First-principles data

NbNSe (space group P2<sub>1</sub>3, No. 198) was studied in r²SCANh, where its total magnetic moment per atom equals 0.00 μB/atom. In the lab, Fe2O3 (maghemite (γ)) shows a saturation moment per atom of 0.5 μB. Within r²SCAN+U, Fe2O3 (space group C2/m) is found to have a total magnetic moment per atom of 0.00 μB/atom. Within r²SCAN+rVV10, Cs3Zn4Sb5O18 (space group C2/m) is found to have a total magnetic moment per atom of 0.00 μB/atom. CsTl<sub>2</sub>TaO<sub>4</sub> (space group Imm2, No. 44) was studied in HSE, where its total magnetic moment per atom equals 0.00 μB/atom.